Calculated properties

When carbon dioxide in Pbcn, no. 60 is calculated with PET-OMat-S (machine-learned potential) (remark: doubtful: it includes the strain energy of another functional's geometry), the energy relative to the Cmce structure is 0.130 meV/atom.